Simulation summary

formula  system  method  remark  result
ferroelectric Pca2_1 Hf₀.₅Zr₀.₅O₂(001) film sandwiched between Ti-terminated TiN(111) electrodes under short-circuit conditions  abrupt-interface monodomain model, ordered alloy 8 cation planes thick, TiN (rock salt) epitaxially strained to the film, P vs. cubic fluorite, added O coverage of 1/2 per outermost cation at the upper interface, P toward the upper interface  LDA on r2SCAN+rVV10 geometries  not checked against measurements; the reference film became distorted at an interface  change in conduction band offset at the top electrode relative to the stoichiometric interface -0.05 eV
amorphous InGaZnO4 of low density (5.24 g/cm³)  Zn atom (bonded to 4 O at 1.91 to 2.09 Å), defect-free, quenched sample 8  LAK on r2SCAN geometries  such values missed their lab check; a learned potential made the glass  zinc-67 quadrupolar coupling C_Q 25.3 MHz